First-principles data

We ran transition-state theory on r²SCAN+rVV10 on the reaction OctSH → C8H17S* + H* (by S-H scission; OctSH = 1-octanethiol) on amorphous HfO2 surface bearing 6.7 OH groups per nm² (2.39 nm² slab cell, gas phase at 10 Pa) (remark: this method missed its lab check on sticking probabilities; one patch of a glass that a learned potential made; with estimated vibrations) and found that its log10 of the prefactor of the reaction from the adsorbed state in s⁻¹ at 250 °C is 12.2 and its log10 k_fwd (k_fwd in s⁻¹, adsorbed reactant) at 250 °C is 9.2.
We ran transition-state theory on r²SCAN+rVV10 on the reaction Hf(NMe2)4 → Hf(NMe2)3* + NMe2* (Hf(NMe2)4 = tetrakis(dimethylamido)hafnium) at a full inhibitor layer of phenol (bound by phenol → C6H5O* + ½ H2; 2.7 per nm²) on clean W(110) surface (1.48 nm² slab cell, gas phase at 10 Pa) (remark: not checked against measurements; with estimated vibrations) and found that its log10 of the prefactor of the reaction from the adsorbed state in s⁻¹ at 250 °C is 8.2 and its log10 k_fwd (k_fwd in s⁻¹, adsorbed reactant) at 250 °C is -3.0.